## *BH2N(C(CH3)(NCH3))(CH3) → *BHN(C(CH3)(NCH3))(CH3) + *H over Ru(0001)
harmonic transition-state theory on r²SCAN+rVV10//rev-vdW-DF2 results
remark: the same calculation in rev-vdW-DF2 missed its lab check on barriers; a lower, chelated state may have been missed
log10 of the rate constant of the forward reaction in s⁻¹ at 200 °C: 12.4
log10 of the rate constant of the forward reaction in s⁻¹ at 300 °C: 12.6
log10 of the rate constant of the forward reaction in s⁻¹ at 400 °C: 12.8

## Si0.5Ge0.5(100)-p(2×2) (clean, asymmetric-dimer model), Cl atom (bonded to Si; Cl-Si 2.20 Å) of intact adsorbed Si2Cl6, at a coverage of 0.82/nm²
r²SCAN ΔSCF on r²SCAN+rVV10 geometries results
remark: its lab check passed, but had no case like this; one random arrangement of the alloy; at best metastable, as a reacted form is lower
Cl 2p3/2 core-level binding energy (CLBE, from the surface's pre-adsorption vacuum level, aligned to one measured peak): 203.17 eV

## 4H-SiC (space group P6_3mc), point defect Ir_{Si}, 4H polytype, charge -2, spin 3/2, on the hexagonal site of Si, about C3v symmetry, nucleus: Ir with 4 C at 2.06 to 2.08 Å, part of the defect and with the most spin
HSE06 results
remark: transition-metal guests' couplings missed their lab check; much of the isotropic part may be the PAW potential's error; the PAW potential made test molecules' isotropic parts too large; the orbital term is left out, and may be large; the isotropic part lacks core polarization; in a test radical the isotropic part was over 25% off the all-electron value
isotropic ¹⁹³Ir hyperfine coupling a: -28.6 MHz

## the reaction HCl* → Cl* + H* on Si-terminated tetragonal WSi2(112) precovered with 12.1 F per nm², 1.24 nm² cell
optB88-vdW//rev-vdW-DF2 results
remark: the same calculation in rev-vdW-DF2 missed its lab check on clean surfaces' barriers; the surface itself rearranges; the layer has a lower arrangement that the search missed; the layer rearranges into a higher form than its reference, and a lower one may exist; the search may have missed a lower arrangement of the layer; may include a further rebuilding of the surface; the saddle is mainly another motion than the bond's breaking
barrier height from the adsorbed reactant to the transition state: 0.80 eV

## [Zn(C2H8N2)3]²⁺(aq), octahedral, singlet, ligand bound by 6 amine N; ligand, in any protonation state: ethylenediamine
ωB97M-V/SMD//B3LYP-D4 with no outer waters results
Zn-N(amine) bond order (Wiberg): 0.12

## bare Co(0001), surface Co atom (bonded to 9 Co, and to Cl and Ge of the adsorbate; 0.1 Å above the adsorbate-free surface's top heavy atom; one of 2 alike) beside reacted GeCl4 (split into Ge (on Co) and 4 × Cl (on Co)), coverage 1.19 per nm²
r²SCAN ΔSCF on r²SCAN+rVV10 geometries results
remark: its lab check passed, but had no case like this; its calibration, in a metal, may not carry over; other products may be lower; about the mean of a spin-split line
Co 2p3/2 core-level binding energy relative to E_F (calibrated against one experimental peak): 778.27 eV

## reaction Cu(P(CH3)3)(Cp)* → Cu(Cp)* + P(CH3)3* on Al-terminated θ-CuAl2(001) precovered with 15.9 Al per nm², periodic surface cell of 1.83 square nanometres
rev-vdW-DF2 results
remark: this method missed its lab check on clean surfaces' barriers
apparent activation barrier, referenced to the gas-phase reactant: -1.52 eV
transition-state energy relative to that on the clean surface, both referenced to the gas phase: -0.10 eV

## bond scission in MoI4* yielding MoI3* + I* on Si-terminated Mo3Si(110) after adsorption of an additional 8.9 Si atoms nm⁻², periodic surface cell of 1.35 square nanometres
harmonic transition-state theory on RPBE//rev-vdW-DF2 results
remark: may be too fast, as any rise to the separated fragments isn't counted
log10 of the rate constant of the forward reaction in s⁻¹ at 200 °C: 11.3
log10 of the rate constant of the forward reaction in s⁻¹ at 300 °C: 11.5
log10 of the rate constant of the forward reaction in s⁻¹ at 400 °C: 11.6
base-10 logarithm of the reactive sticking coefficient at 300 °C: -0.8